Computed values

Interstitial H in NdPdGa [Pnma] was studied in DFT (r2SCAN) (remark: 4f moments left out), where its binding energy Eb of one inserted H atom equals 0.19 eV, its effective volume of one added hydrogen atom equals 3.0 Å^3 and its net cell magnetic moment change ΔM for one added H atom equals 0.00 Bohr magnetons.
A (11-2)-oriented surface of monoclinic SrNdScGeO6 [Pc] was studied in DFT (r2SCAN), where its γ_surf equals 1.31 J/m2.